Crystal; Space group; Case; Method; Remark; Energy of substitution [eV]
Ga2Al3BN6; R3; Ge substituting for Ga (site 2 of 2), 1 in 8; DFT-r2SCAN; -; 3.4
InLaNi; P31m; Cd_In center, substituted fraction x = 1/9; DFT-PBEsol; -; 0.5
Mg2SnZnO4; Pm; Al substituting for Sn, 1 in 4; DFT (LDA); doubtful: it includes the strain energy of another functional's geometry; -4.1
Co4GeMo4Si3; C2; Ga_Si center (site 1 of 2), substituted fraction x = 1/9; MACE-MPA-0 (machine-learned potential); -; 0.9
alpha-Bi2Se3; -; Pt_Bi center, substituted fraction x = 1/14; optB86b-vdW; doubtful: it includes the strain energy of another functional's geometry; 1.4
CrIrTi2; P4/mmm; Ag_Ir center, substituted fraction x = 1/8; vdW-DF2; doubtful: it includes the strain energy of another functional's geometry; 2.4
C15 Co2Ti; Fd-3m; Cu_Ti center, substituted fraction x = 1/8; BEEF-vdW; -; 1.2
TaWSi; Pnma; Nb substituting for Ta, 1 in 8; DFT-PBEsol; -; -0.2
C5Hf2Nb3; C2/m; Mo_Nb center (site 1 of 2), substituted fraction x = 1/9; DFT-r2SCAN; -; 1.4
L12 Pd3Sn; Pm-3m; Y substituting for Sn, 1 in 8; rev-vdW-DF2; doubtful: it includes the strain energy of another functional's geometry; -2.0
AlB2-type HfB2; P6/mmm; Cr substituting for Hf, 1 in 8; DFT-r2SCAN; doubtful; 3.5
Au3NaTe4Ti; P-43m; Se_Te center, substituted fraction x = 1/16; DFT-HSE06; -; -0.3
W2SeTe3; -; V substituting for W (next to 2 Se and 4 Te) in a sheet, 1 in 12; DFT-r2SCAN; doubtful; -0.5
Ag2MgSe4Sn; I-42m; Pb_Ag center, substituted fraction x = 1/10; rVV10; doubtful: it includes the strain energy of another functional's geometry; 0.1
BaGeIr; P4/nmm; Si_Ge center, substituted fraction x = 1/16; DFT-HSE06; -; -0.5
CoCr4InSe8; I-4m2; Br_Se center (next to 3 Cr and 1 In), substituted fraction x = 1/16; DFT-PBEsol; -; 0.3
monoclinic InVO4; C2/m; Ti substituting for In (site 2 of 2), 1 in 4; DFT-HSE06; -; -3.8
GaSe; P-6m2; Rh substituting for Ga (site 1 of 2), 1 in 16; r²SCAN+D3(BJ)-ATM; doubtful; 2.1
HfRh6Ge3P; P-6m2; Sn substituting for Ge, 1 in 9; DFT-HSE06; doubtful: it includes the strain energy of another functional's geometry; 0.9
MgO3Zn2; Amm2; Sn_Zn center (site 3 of 4), substituted fraction x = 1/8; r²SCAN+rVV10; -; 2.5
Ga2B4As3Sb3; P3m1; Be substituting for B (site 3 of 4), 1 in 12; SCAN; doubtful: it includes the strain energy of another functional's geometry; -0.2
Sc2Cu4Ga3Al; P-4m2; Ni substituting for Cu (site 1 of 3), 1 in 16; MACE-MPA-0 (machine-learned potential); -; -0.3
CrAl3; I4/mmm; Fe substituting for Cr, 1 in 8; DFT-HSE06; -; 0.4
Ni5Sn; R32; Zn substituting for Ni (next to 9 Ni and 3 Sn), 1 in 20; DFT-PBEsol; -; -0.1
ordered Hf0.75Ti0.25N; P4/mmm; C_N center (next to 2 Hf and 4 Ti), substituted fraction x = 1/16; DFT (LDA); doubtful: it includes the strain energy of another functional's geometry; 2.3
Cr3Ga4; C2/m; V substituting for Cr (next to 5 Cr and 7 Ga), 1 in 18; r²SCAN+rVV10; doubtful: it includes the strain energy of another functional's geometry; -0.8
Ba2Cd2Cu2S5; C2/m; Ag_Cu center, substituted fraction x = 1/6; MS-B86bl; doubtful: it includes the strain energy of another functional's geometry; 0.1
AgGaSe4Zn2; Pm; In_Ga center, substituted fraction x = 1/4; r²SCAN+rVV10; doubtful: it includes the strain energy of another functional's geometry; -0.1
Sc5ZrRh4; P4/mmm; Y substituting for Sc (site 1 of 3), 1 in 20; PET-OMat-S (machine-learned potential); -; 0.5
Ga3InPSb3; R3m; Sn_Ga center, substituted fraction x = 1/12; DFT-r2SCAN; -; 1.1
Hg2STe; I-42d; I substituting for S, 1 in 8; DFT-PBEsol; -; 0.0
C4HgN4S4Zn; P1; P_S center, substituted fraction x = 1/8; r²SCAN+D3(BJ)-ATM; doubtful: the cell isn't fully relaxed; 1.6